First-principles data

Crystal; Case; Theory; Remark; Result
rearranged form of bare monoclinic HfO2(001), after replacing 8.5 O per nm² by S; reaction O(surface) + 1/2 S2(g) → S(surface) + 1/2 O2(g), 1.05 nm^2 surface supercell; RPBE//r²SCAN+rVV10; "not checked against measurements; a rebuilt layer, which a real surface needn't reach"; mean reaction energy between zero coverage and this coverage 1.99 eV
initially bare Al(111), after adsorbing 7.3 F per nm²; reaction HF(g) → F(surface) + 1/2 H2(g), 0.83 nm² cell; RPBE//r²SCAN+rVV10; "r2SCAN+rVV10 missed its lab check; a rebuilt layer, which a real surface needn't reach"; mean reaction energy between zero coverage and this coverage -1.39 eV
HBr/wz-ZnO(10-10) adsorption system (1.5 molecules nm⁻², initially bare surface); reaction HBr(g) → HBr(surface, split or whole), 1.34 nm^2 surface supercell; rev-vdW-DF2//r²SCAN+rVV10; not checked against measurements; "mean reaction energy between zero coverage and this coverage -2.31 eV; mean energy change of the reaction on going from 0.7 nm⁻² to this coverage -2.45 eV"
AlN(10-10), with one NH2 on each top Al and one H on each top N, after adsorbing 1.1 HCl per nm²; reaction HCl(g) → HCl(surface, split or whole), 0.93 nm^2 surface supercell; RPBE//r²SCAN+rVV10; not checked against measurements; mean reaction energy between zero coverage and this coverage -1.10 eV
initially clean Si(100)-p(2×2) with buckled dimers after adsorption of 10.2 Br atoms per nm²; reaction 1/2 Br2(g) → Br(surface), 1.18 nm^2 surface supercell; r²SCAN+rVV10; "this method missed its lab check on metals; a rebuilt layer, which a real surface needn't reach"; "mean reaction energy between zero coverage and this coverage -1.93 eV; mean energy change of the reaction on going from 8.5 nm⁻² to this coverage -1.48 eV"
initially bare NiAl(110), after adsorbing 17.3 Cl per nm²; reaction 1/2 Cl2(g) → Cl(surface), 0.92 nm² cell; r²SCAN+rVV10; "this method missed its lab check; a rebuilt layer, which a real surface needn't reach"; "mean reaction energy between zero coverage and this coverage -1.99 eV; mean energy change of the reaction on going from 13.0 nm⁻² to this coverage -1.75 eV"
Si0.5Ge0.5(100)-(2×1):Cl surface (one Cl on each dimer atom) with 6.5 O per nm² then adsorbed; reaction H2O(g) → O(surface) + H2(g), 1.23 nm^2 surface supercell; RPBE//r²SCAN+rVV10; "r2SCAN+rVV10 missed its lab check on metals; a rebuilt layer, which a real surface needn't reach; one random arrangement of the alloy"; mean reaction energy between zero coverage and this coverage -0.85 eV
(0001)-oriented α-quartz SiO2 with 2 F in place of each of 0.7 O atoms per nm² of its originally bare, siloxane-bridged surface; reaction O(surface) + F2(g) → 2 F(surface) + 1/2 O2(g), 1.44 nm^2 surface supercell; HSE06//r²SCAN+rVV10; not checked against measurements; mean reaction energy between zero coverage and this coverage -4.93 eV
hydroxylated bixbyite In2O3(111) (3.4 bridging OH nm⁻²) after exchange of 2.3 OH nm⁻² for Br; reaction OH(surface) + 1/2 Br2(g) → Br(surface) + 1/2 O2(g) + 1/2 H2(g), 1.78 nm^2 surface supercell; RPBE//r²SCAN+rVV10; not checked against measurements; mean reaction energy between zero coverage and this coverage 1.01 eV
rearranged, initially bare β-Ga2O3(010) with 7.3 O/nm² each replaced by 2 F; reaction O(surface) + 2 HF(g) → 2 F(surface) + H2O(g), 1.37 nm^2 surface supercell; RPBE//r²SCAN+rVV10; "not checked against measurements; a rebuilt layer, which a real surface needn't reach"; "mean reaction energy between zero coverage and this coverage -1.26 eV; mean energy change of the reaction on going from 5.1 nm⁻² to this coverage -1.10 eV"
rearranged form of amorphous Si3N4 with NH2 and NH, after adsorbing 3.4 HCl per nm²; reaction HCl(g) → HCl(surface, split or whole), 1.16 nm² cell; r²SCAN+rVV10; "not checked against measurements; a rebuilt layer, which a real surface needn't reach; its edge-sharing tetrahedra may be unusually reactive; one patch of a glass that a learned potential made"; "mean reaction energy between zero coverage and this coverage -1.69 eV; mean energy change of the reaction on going from 1.7 nm⁻² to this coverage -1.50 eV"
initially unpassivated copper (111) surface with nitrogen adsorbed to an areal density of 6.1 atoms/nm²; reaction NH3(g) → N(surface) + 3/2 H2(g), 0.66 nm^2 surface supercell; rev-vdW-DF2//r²SCAN+rVV10; "r2SCAN+rVV10 missed its lab check; a rebuilt layer, which a real surface needn't reach"; mean reaction energy between zero coverage and this coverage 2.03 eV